[r2SCAN+rVV10] chalcopyrite MgGeAs₂(001)/tetragonal InGaAs₂(001) [zincblende (100)] interface: shortest nearest-neighbour distance across the interface = 2.44 Å
[r2SCAN+rVV10] cubic CoSi₂(110)/tetragonal Ba₂SnO₄(001) interface: shortest nearest-neighbour distance across the interface = 1.77 Å, potential step due to the interface dipole = 2.22 eV
[r2SCAN+rVV10] cubic Laves phase YRh₂(110)/chalcopyrite CuBS₂(101) interface: shortest nearest-neighbour distance across the interface = 2.26 Å, potential step due to the interface dipole = -0.289 eV
[r2SCAN+rVV10] Fm-3m Ag(100) on Fm-3m Ba2MgWO6(100): shortest nearest-neighbour distance across the interface = 2.48 Å, potential step due to the interface dipole = 0.716 eV
[r2SCAN+rVV10] tetragonal Mo₂N(001)/L-Mg₂NF(001) interface, coincidence cell 2: shortest nearest-neighbour distance across the interface = 2.38 Å, potential step due to the interface dipole = 1.28 eV
[r2SCAN+rVV10] cubic NiAl(111)/orthorhombic TaVO₅(010) interface: shortest nearest-neighbour distance across the interface = 1.75 Å, potential step due to the interface dipole = -1.90 eV
[r2SCAN+rVV10] hexagonal C(0001)/rhombohedral RbLaO₂(0001) interface: shortest nearest-neighbour distance across the interface = 3.52 Å, potential step due to the interface dipole = 2.64 eV
[r2SCAN+rVV10] hexagonal Cd(0001)/rhombohedral RbLaSe₂(10-14) interface, coincidence cell 2: shortest nearest-neighbour distance across the interface = 2.79 Å, potential step due to the interface dipole = 0.793 eV
[r2SCAN+rVV10] cubic NbN(100)/monoclinic MgV₂O₆(201) interface: shortest nearest-neighbour distance across the interface = 1.90 Å, potential step due to the interface dipole = -2.84 eV
[r2SCAN+rVV10] rhombohedral Ti₂O₃(0001)/cubic ZnTe(110) interface, coincidence cell 3: shortest nearest-neighbour distance across the interface = 2.54 Å, potential step due to the interface dipole = -1.12 eV
[r2SCAN+rVV10] hexagonal C(0001)/tetragonal KrF₂(112) interface: shortest nearest-neighbour distance across the interface = 2.92 Å, potential step due to the interface dipole = -1.83 eV
[r2SCAN+rVV10] hexagonal Zr₅Si₃(10-10)/orthorhombic InGaN₂(010) [wurtzite (10-10)] interface: shortest nearest-neighbour distance across the interface = 2.08 Å, potential step due to the interface dipole = -0.479 eV